Computed values

monoclinic TaMo3SSe7 (Pm, no. 6); rev-vdW-DF2; density of states N(E) averaged over approximately EF ± 0.4 eV 0.327 states/eV per atom
HfTi3V8N4 (I4mm); GGA-PBEsol; density of states N(E) averaged over approximately EF ± 0.4 eV 0.810 states/eV per atom
triclinic Co2NiIr2Al5 (P-1, no. 2); GGA-PBEsol; density of states N(E) averaged over approximately EF ± 0.4 eV 0.430 states/eV per atom
Ta8Nb2MoW (I4/mmm); rVV10; density of states N(E) averaged over approximately EF ± 0.4 eV 1.154 states/eV per atom
orthorhombic Y2Zr2BiSb (Cmmm, no. 65); MVS; density of states N(E) averaged over approximately EF ± 0.4 eV 0.879 states/eV per atom
tetragonal MnCoPd2Ni8 (I4mm, no. 107); r²SCAN; density of states N(E) averaged over approximately EF ± 0.4 eV 0.948 states/eV per atom; spin polarization near the Fermi level -66.19 %; maximum site-projected spin moment 3.739 μB
Sn9Si7 (P3m1), at 6 GPa; HSE; density of states N(E) averaged over approximately EF ± 0.4 eV 0.105 states/eV per atom
tetragonal CuAuLi8 (I41/a, no. 88), (001) biaxial strain, ε = +1%; GGA-PBEsol; density of states N(E) averaged over approximately EF ± 0.4 eV 0.373 states/eV per atom; total energy per atom referenced to zero strain 0.356 meV/atom; average in-plane normal stress (+ tensile, − compressive) 0.321 GPa
rhombohedral NaLi5Se6 (R32, no. 155); r²SCAN+D3(BJ); density of states N(E) averaged over approximately EF ± 0.4 eV 0.319 states/eV per atom
tetragonal Ni6CuAgIn4 (I4/mmm, no. 139); vdW-DF2; density of states N(E) averaged over approximately EF ± 0.4 eV 0.670 states/eV per atom
triclinic Zr2CrWTa4C8 (P-1, no. 2), (001) biaxial strain, ε = -1.5%; GGA-PBEsol; density of states N(E) averaged over approximately EF ± 0.4 eV 0.342 states/eV per atom; spin polarization near the Fermi level -0.28 %; maximum site-projected spin moment 1.614 μB; total energy per atom referenced to zero strain 10.31 meV/atom; average in-plane normal stress (+ tensile, − compressive) -10.23 GPa
tetragonal RbLi2CrO4 (I-42m, no. 121), spin-restricted; v2-sregTM; density of states N(E) averaged over approximately EF ± 0.4 eV 0.654 states/eV per atom
orthorhombic Hf11Ru (Immm, no. 71), -3.6% biaxial strain in (010), no Poisson relaxation; GGA-PBEsol; density of states N(E) averaged over approximately EF ± 0.4 eV 1.017 states/eV per atom; total energy per atom referenced to zero strain 45.62 meV/atom; average in-plane normal stress (+ tensile, − compressive) -10.34 GPa
orthorhombic V6Cr2Mo3In (Immm, no. 71), at 6 gigapascals; r²SCAN; density of states N(E) averaged over approximately EF ± 0.4 eV 0.751 states/eV per atom
orthorhombic Ru4O5 (Cmcm, no. 63); r²SCAN; density of states N(E) averaged over approximately EF ± 0.4 eV 0.727 states/eV per atom
ScAg2O4 (I41/a), +1% biaxial strain in the (001) plane; GGA-PBEsol (remark: doubtful: the average over energy may be far from the value at the Fermi level itself, and can even change the other way); density of states N(E) averaged over approximately EF ± 0.4 eV 0.505 states/eV per atom